At the r²SCAN level, a (11-20)-oriented surface of rhombohedral In3VO6 (space group No. 148) shows an ionization energy of 4.4 eV.
At the r²SCAN level, the (21-34) surface of In3AlO6 (space group R-3) shows an ionization energy of 5.6 eV.